Computed values

RPBE on rescaled PBEsol geometries gives the ledge along [011] on the (100)-oriented surface of Ni (nickel) in Fm-3m (vicinal model: unreconstructed (3 -1 1), single-height steps, terrace width = 3.7 Å) (remark: such dipoles came out smaller than the few measured ones) a step dipole per period along the edge (positive values lower the work function) of 0.065 D.